DFT results

crystal; symmetry; case; method; remark; result
FeCo6Ni2 (110) surface; Immm; t_film = 9.3 Å; r²SCAN; -; WF 4.20 eV
Zr4CuAu3In4; P-43m; -; HSE06; -; "strong optical absorption onset E_onset at 10 μm⁻¹ 1.018 eV; optical reflectivity at a wavelength of 589 nm 52.48 %; n at 589 nm 4.709; extinction coefficient k at 589 nm 2.655; n at 193 nm 1.550; extinction coefficient k at 193 nm 2.301"
CsCl-type RuSi; Pm-3m; iron substitutional on silicon, site fraction 1/16; PET-OMat-S (machine-learned potential); -; ΔE_sub 1.11 eV
LiCo2O4; Fd-3m; neutral oxygen monovacancy, calculated in a cell of 28 atoms; PBEsol; -; "density of states N(E) averaged over approximately EF ± 0.4 eV 0.833 states/eV per atom; spin polarization near EF -51.62 %; total spin moment ms of the cell 3.973 Bohr magnetons; maximum local spin moment 0.480 Bohr magnetons"
VPd9Zn2; P4/mmm; neutral zinc monovacancy, calculated in a cell of 48 atoms; PBEsol; -; density of states N(E) averaged over approximately EF ± 0.4 eV 0.924 states/eV per atom
Ca4Mg (100) surface; I4/m; t_film = 9.6 Å; HSE06; -; theoretical band-gap energy 0.00 eV
BaTlO6I; P312; neutral oxygen self-interstitial, calculated in a cell of 27 atoms; DD-RSH-CAM; -; "theoretical maximum gap around the Fermi energy 4.219 eV; theoretical energy separation between the highest filled and lowest empty states 4.219 eV"
Zr2Ni2GaSb; I-42d; -; r2SCAN+rVV10; -; theoretical band-gap energy 0.72 eV
TiCrAs; P-62m; neutral antisite arsenic on the titanium sublattice, calculated in a cell of 27 atoms; r²SCAN; doubtful; "mean outward relaxation of the nearest neighbours around the defect -0.018 Å; largest host-atom relaxation distance 0.669 Å"
Cs3F2Cl; P-3m1; -; PBEsol; -; "elastic stiffness c33 30.82 GPa; elastic stiffness c44 13.07 GPa; VRH Poisson's ratio 0.314; longitudinal sound speed in the polycrystalline material 2.760 km s⁻¹; shear sound speed (polycrystalline) 1.439 km s⁻¹; θD from the mean sound velocity 153.4 K"
BaZn3Al4; P4/mmm; -; HISS; doubtful; density of states N(E) averaged over approximately EF ± 0.4 eV 0.268 states/eV per atom
L12 Fe3Pt; Pm-3m; lead substitutional on iron, site fraction 1/24; r²SCAN; -; "mean dopant–neighbour distance over the 12 closest atoms 2.809 Å; change in cell volume per atom 2.961 %"
Y4BiTe3 (100) surface; I4/mmm; t_film = 12.2 Å; HSE06; doubtful: it includes the strain energy of another functional's geometry; specific surface energy 0.36 J m-2
In2S3; R-3c; Cr substituting for In, 1 in 12; PBEsol; -; "total spin moment ms of the cell 2.997 Bohr magnetons; maximum local spin moment 2.755 Bohr magnetons"
TiGeTe6; C2/m; ultrathin sheet, 2-layer-thick film; r2SCAN+D3(BJ); -; electron affinity (EA) 4.38 eV
Zr4AuGa; P4/mcc; neutral gallium self-interstitial, calculated in a cell of 24 atoms; r²SCAN; -; density of states N(E) averaged over approximately EF ± 0.4 eV 0.934 states/eV per atom
WTe2; -; sulfur substitutional on tellurium in a sheet, site fraction 1/24; r²SCAN; -; "unit-cell edge length a 3.543 Å; out-of-plane distance between the outermost atoms 3.787 Å; mean dopant–neighbour distance over the 3 closest atoms 2.410 Å; areal strain based on area per atom -0.999 %"
NbPt3; Pmmn; (100) surface, 9.1 Å film; r2SCAN+SOC; -; WF 5.06 eV
GeI2; R-3m; ultrathin sheet, 2-layer-thick film; HISS; -; me* 0.22 m0
NbSi2C3; Cm; boron substitutional on carbon (next to 2 Nb and 2 Si), site fraction 1/15; PET-OMat-S (machine-learned potential); -; ΔE_sub 0.57 eV
Ti2Ag; I4/mmm; -; SCAN+rVV10; -; density of states N(E) averaged over approximately EF ± 0.4 eV 0.726 states/eV per atom
B2PSb (11-20) surface; R3m; t_film = 6.9 Å; LAK; doubtful: it includes the strain energy of another functional's geometry; specific surface energy 1.04 J m-2
L21 NbCo2Al (110) surface; -; t_film = 8.3 Å; HSE06; doubtful; WF 4.53 eV
Ti2TaSiGe5; C2; -; PBEsol; -; "longitudinal sound speed in the polycrystalline material 6.099 km s⁻¹; shear sound speed (polycrystalline) 3.784 km s⁻¹; θD from the mean sound velocity 500.6 K"
Ga2Al2P3As; Cmm2; -; r²SCAN; -; "Hill-averaged shear modulus GH 52.63 GPa; isotropic Young's modulus in the Voigt–Reuss–Hill (VRH) scheme 131.1 GPa; VRH Poisson's ratio 0.246; HV (empirical estimate) 7.947 GPa; longitudinal sound speed in the polycrystalline material 6.604 km s⁻¹; shear sound speed (polycrystalline) 3.834 km s⁻¹"
BeCd3S4 (100) surface; I-42m; t_film = 11.2 Å; LDA; doubtful: it includes the strain energy of another functional's geometry; specific surface energy 1.34 J m-2
CsMg2Cd2As3; Pmmm; aluminum substitutional on cadmium, site fraction 1/8; LDA; -; "theoretical maximum gap around the Fermi energy 0.338 eV; theoretical energy separation between the highest filled and lowest empty states 0.000 eV"
orthorhombic WP2; -; -; HSE12s; -; density of states N(E) averaged over approximately EF ± 0.4 eV 0.126 states/eV per atom
IrNi5; Amm2; -; r²SCAN; -; formation energy per atom 0.05 eV/atom
Ni5GeAs2; -; (001) film, about 11 Å thick (on the ordered crystal's own axes), with Bi for the outermost As; r²SCAN; -; WF 4.11 eV
Sr2CaO3; P-3m1; -; r²SCAN; -; mean atomic volume 16.0 Å³ per atom
Mg4La5Al; P4/mmm; (110) surface, 5.5 Å film; BLYP; doubtful: it includes the strain energy of another functional's geometry; specific surface energy 0.70 J m-2